Simulation summary

crystal; space group; theory; result
Rb₃NaW₂O₈; P3̄m1; r2SCAN; "shear modulus of elasticity 16.3 GPa; E 41.3 GPa; Poisson coefficient 0.26; mass density 4.98 g/cm3; modulus of hydrostatic compression 29.0 GPa; universal anisotropy index (5G_V/GR + KV/KR − 6) 0.93"
KNaTlF₅; C2/c; r2SCAN; "conduction-band density-of-states effective mass 0.84 mₑ; Nc at room temperature 1.9e+19 cm^-3; energy separation to the next conduction band 1.49 eV; hole eff. mass 7.8 mₑ; hole density-of-states effective mass 13 mₑ; effective density of states for holes at room temperature 1.2e+21 cm^-3"
Ca2MnNbO6; P21/c; HSE06; max. abs. magnetic moment per Mn atom (within atomic spheres) 3.29 Bohr magnetons
Y₆IrI₁₀; P1̄; r2SCAN+rVV10; "opposite-spin valence band edge below the VBM 0.09 eV; fully spin-polarised energy range at the bottom of the conduction band 0.64 eV"